Calculated properties

Within binary-encounter-Bethe (BEB) theory on G0W0 levels//ωB97X-D3(BJ), gaseous PO(OH) (name: hydroxooxophosphorus) (remark: not checked against measurements) is found to have an energy of the electron-impact ionisation cross-section maximum of 86 eV.
gaseous Sn(nBu)Cl3 (name: butyltrichlorotin) was studied in binary-encounter-Bethe (BEB) theory on G0W0 levels//ωB97X-D3(BJ) (remark: not checked against measurements), where its energy of the electron-impact ionisation cross-section maximum equals 69 eV.
Within binary-encounter-Bethe (BEB) theory on G0W0 levels//ωB97X-D3(BJ), gaseous SnMe2Br (name: bromodimethyltin) (remark: not checked against measurements) is found to have an energy of the electron-impact ionisation cross-section maximum of 61 eV.
Within binary-encounter-Bethe (BEB) theory on G0W0 levels//ωB97X-D3(BJ), gaseous InMe2(Me-amd) (name: (N,N'-dimethylacetamidinato)dimethylindium) (remark: not checked against measurements) is found to have an energy of the electron-impact ionisation cross-section maximum of 74 eV.
gaseous ZnMeI (name: iodo(methyl)zinc) was studied in binary-encounter-Bethe (BEB) theory on G0W0 levels//ωB97X-D3(BJ) (remark: not checked against measurements), where its energy of the electron-impact ionisation cross-section maximum equals 65 eV.
Within binary-encounter-Bethe (BEB) theory on G0W0 levels//ωB97X-D3(BJ), gaseous InMe(dmae) (name: (2-dimethylaminoethoxo)(methyl)indium) (remark: not checked against measurements) is found to have an energy of the electron-impact ionisation cross-section maximum of 76 eV.
gaseous BO(OH) (name: hydroxooxoboron) was studied in binary-encounter-Bethe (BEB) theory on G0W0 levels//ωB97X-D3(BJ) (remark: not checked against measurements), where its energy of the electron-impact ionisation cross-section maximum equals 94 eV.
gaseous Zn(tBu)2 (name: bis(tert-butyl)zinc) was studied in binary-encounter-Bethe (BEB) theory on G0W0 levels//ωB97X-D3(BJ) (remark: not checked against measurements), where its energy of the electron-impact ionisation cross-section maximum equals 74 eV.
gaseous SrI2 (name: strontium diiodide) was studied in binary-encounter-Bethe (BEB) theory on G0W0 levels//ωB97X-D3(BJ) (remark: not checked against measurements), where its energy of the electron-impact ionisation cross-section maximum equals 46 eV.
Within binary-encounter-Bethe (BEB) theory on G0W0 levels//ωB97X-D3(BJ), gaseous Si(SiH3)Cl2 (name: dichloro(silyl)silicon) (remark: not checked against measurements) is found to have an energy of the electron-impact ionisation cross-section maximum of 62 eV.
gaseous InF(OH) (name: fluoro(hydroxo)indium) was studied in binary-encounter-Bethe (BEB) theory on G0W0 levels//ωB97X-D3(BJ) (remark: not checked against measurements), where its energy of the electron-impact ionisation cross-section maximum equals 98 eV.
gaseous Sn(CH2SiMe3)Cl3 (name: trichloro(trimethylsilylmethyl)tin) was studied in binary-encounter-Bethe (BEB) theory on G0W0 levels//ωB97X-D3(BJ) (remark: not checked against measurements), where its energy of the electron-impact ionisation cross-section maximum equals 68 eV.
gaseous AlMe2(acac) (name: (acetylacetonato)dimethylaluminium) was studied in binary-encounter-Bethe (BEB) theory on G0W0 levels//ωB97X-D3(BJ) (remark: not checked against measurements), where its energy of the electron-impact ionisation cross-section maximum equals 74 eV.
Within binary-encounter-Bethe (BEB) theory on G0W0 levels//ωB97X-D3(BJ), gaseous B(CF3) (name: (trifluoromethyl)boron) (remark: not checked against measurements) is found to have an energy of the electron-impact ionisation cross-section maximum of 103 eV.
Within binary-encounter-Bethe (BEB) theory on G0W0 levels//ωB97X-D3(BJ), gaseous S2F10 (name: disulfur decafluoride) (remark: not checked against measurements) is found to have an energy of the electron-impact ionisation cross-section maximum of 120 eV.
Within binary-encounter-Bethe (BEB) theory on G0W0 levels//ωB97X-D3(BJ), gaseous SnH3(SMe) (name: trihydrido(methanethiolato)tin) (remark: not checked against measurements) is found to have an energy of the electron-impact ionisation cross-section maximum of 60 eV.
gaseous SiMe(CF3) (name: methyl(trifluoromethyl)silicon) was studied in binary-encounter-Bethe (BEB) theory on G0W0 levels//ωB97X-D3(BJ) (remark: not checked against measurements), where its energy of the electron-impact ionisation cross-section maximum equals 89 eV.
Within binary-encounter-Bethe (BEB) theory on G0W0 levels//ωB97X-D3(BJ), gaseous SbCl5 (name: antimony pentachloride) (remark: not checked against measurements) is found to have an energy of the electron-impact ionisation cross-section maximum of 68 eV.
gaseous BCl(AsH3) (name: (arsine)chloroboron) was studied in binary-encounter-Bethe (BEB) theory on G0W0 levels//ωB97X-D3(BJ) (remark: not checked against measurements), where its energy of the electron-impact ionisation cross-section maximum equals 61 eV.
gaseous Ge2H6 (name: digermane) was studied in binary-encounter-Bethe (BEB) theory on G0W0 levels//ωB97X-D3(BJ) (remark: not checked against measurements), where its energy of the electron-impact ionisation cross-section maximum equals 56 eV.
gaseous GaMe2(GeH3) (name: (germyl)dimethylgallium) was studied in binary-encounter-Bethe (BEB) theory on G0W0 levels//ωB97X-D3(BJ) (remark: not checked against measurements), where its energy of the electron-impact ionisation cross-section maximum equals 66 eV.
Within binary-encounter-Bethe (BEB) theory on G0W0 levels//ωB97X-D3(BJ), gaseous PH3 (name: phosphine) (remark: not checked against measurements) is found to have an energy of the electron-impact ionisation cross-section maximum of 60 eV.
gaseous Zn(SMe) (name: (methanethiolato)zinc) was studied in binary-encounter-Bethe (BEB) theory on G0W0 levels//ωB97X-D3(BJ) (remark: not checked against measurements), where its energy of the electron-impact ionisation cross-section maximum equals 66 eV.
Within binary-encounter-Bethe (BEB) theory on G0W0 levels//ωB97X-D3(BJ), gaseous Si(SiCl3) (name: (trichlorosilyl)silicon) (remark: not checked against measurements) is found to have an energy of the electron-impact ionisation cross-section maximum of 62 eV.
Within binary-encounter-Bethe (BEB) theory on G0W0 levels//ωB97X-D3(BJ), gaseous ZnCl2(PMe3) (name: dichloro(trimethylphosphine)zinc) (remark: not checked against measurements) is found to have an energy of the electron-impact ionisation cross-section maximum of 72 eV.
gaseous CCl2Br (name: bromodichloromethyl radical) was studied in binary-encounter-Bethe (BEB) theory on G0W0 levels//ωB97X-D3(BJ) (remark: not checked against measurements), where its energy of the electron-impact ionisation cross-section maximum equals 68 eV.
gaseous Sn(tBu) (name: (tert-butyl)tin) was studied in binary-encounter-Bethe (BEB) theory on G0W0 levels//ωB97X-D3(BJ) (remark: not checked against measurements), where its energy of the electron-impact ionisation cross-section maximum equals 62 eV.
gaseous SnCl2Br (name: bromodichlorotin) was studied in binary-encounter-Bethe (BEB) theory on G0W0 levels//ωB97X-D3(BJ) (remark: not checked against measurements), where its energy of the electron-impact ionisation cross-section maximum equals 62 eV.
Within binary-encounter-Bethe (BEB) theory on G0W0 levels//ωB97X-D3(BJ), gaseous NHF2 (name: difluoroamine) (remark: not checked against measurements) is found to have an energy of the electron-impact ionisation cross-section maximum of 112 eV.
gaseous GaMe2(NC4H8) (name: dimethyl(pyrrolidino)gallium) was studied in binary-encounter-Bethe (BEB) theory on G0W0 levels//ωB97X-D3(BJ) (remark: not checked against measurements), where its energy of the electron-impact ionisation cross-section maximum equals 73 eV.
gaseous AlH3(CO) (name: carbonyltrihydridoaluminium) was studied in binary-encounter-Bethe (BEB) theory on G0W0 levels//ωB97X-D3(BJ) (remark: not checked against measurements), where its energy of the electron-impact ionisation cross-section maximum equals 66 eV.
Within binary-encounter-Bethe (BEB) theory on G0W0 levels//ωB97X-D3(BJ), gaseous CMe (name: methylcarbon) (remark: not checked against measurements) is found to have an energy of the electron-impact ionisation cross-section maximum of 72 eV.